First-principles data

## LaCoGe2 in Cmcm, (131) surface
r2SCAN results
remark: on (131), with the saddle 0.10 eV below the gas
r2SCAN activation energy for NH3 dissociation from the gas phase: 0.00 eV

## ZrCo2B2 in I4/mmm, (001) surface
r2SCAN results
remark: on the B side of (001), with the saddle 0.30 eV below the gas
r2SCAN activation energy for NH3 dissociation from the gas phase: 0.00 eV

## La4AuGe3(111) in Pmm2
r2SCAN results
remark: on the La2AuGe side of (111), with the saddle 0.06 eV below the gas
r2SCAN activation energy for NH3 dissociation from the gas phase: 0.00 eV

## DyGa(010) in Cmcm
r2SCAN results
remark: on (010), with the saddle 0.13 eV below the gas
r2SCAN activation energy for NH3 dissociation from the gas phase: 0.00 eV

## Sc3PS2(010) in Immm
r2SCAN results
remark: on (010), N next to Sc, H to P and Sc
r2SCAN activation energy for NH3 dissociation from the gas phase: 0.56 eV
DFT-r2SCAN reaction barrier for NH3 dissociation from the adsorbed molecular precursor: 1.48 eV
E_TS(NH3 dissociation, r²SCAN): 0.555 eV
r2SCAN dissociative adsorption energy of NH3 (adjacent fragments): 0.45 eV

## Sr2Zn5Si3(101) in P4mm
r2SCAN results
remark: on the second side of (101), N next to Sr, H to Si and Sr
r2SCAN activation energy for NH3 dissociation from the gas phase: 0.10 eV
DFT-r2SCAN reaction barrier for NH3 dissociation from the adsorbed molecular precursor: 0.91 eV
E_TS(NH3 dissociation, r²SCAN): 0.097 eV

## Eu2Ge(001) in Pnma
r2SCAN results
remark: on (001), with the saddle 0.02 eV below the gas
r2SCAN activation energy for NH3 dissociation from the gas phase: 0.00 eV

## TiCoSi(101) in Pnma
r2SCAN results
remark: on (101), with the saddle 0.69 eV below the gas
r2SCAN activation energy for NH3 dissociation from the gas phase: 0.00 eV

## Zr2Co2Ga in Immm, (112) surface
r2SCAN results
remark: on (112), with the saddle 0.40 eV below the gas
r2SCAN activation energy for NH3 dissociation from the gas phase: 0.00 eV

## TiCuSi(210) in Pnma
r2SCAN results
remark: on (210), with the saddle 0.08 eV below the gas
r2SCAN activation energy for NH3 dissociation from the gas phase: 0.00 eV

## Sc4Ge3(100) in I-43d
r2SCAN results
remark: on the second side of (100), with the saddle 0.53 eV below the gas
r2SCAN activation energy for NH3 dissociation from the gas phase: 0.00 eV

## HfZnGe2(112) in P4/nmm
r2SCAN results
remark: on (112), with the saddle 0.16 eV below the gas
r2SCAN activation energy for NH3 dissociation from the gas phase: 0.00 eV